Calculated properties

1. third transition state in the aqueous cleavage of the W-O bond of WO2(OH)-OWO2OH (a cluster model of WO3) by acetic acid, 3 further explicit waters, etchant at 1 mol/L, a path on which the metal first binds the new group; at this point: W-O breaks: B3LYP-D4/C-PCM W-O distance (bond to the leaving group) 3.231 Å, magnitude of the imaginary frequency 53 cm-1
2. homogeneous gas-phase protolytic reaction between WCl5 and CH3CH2OH producing W(CH3CH2O)Cl4 and HCl: ωB97X-D3(BJ) W-O distance (new bond in the first product) 1.79 Å, W-O Mayer bond order (new bond in the first product) 1.32, Hirshfeld charge on the W in the first product 0.58 e, H-Cl distance (new bond in the second product) 1.28 Å, H-Cl Mayer bond order (new bond in the second product) 0.99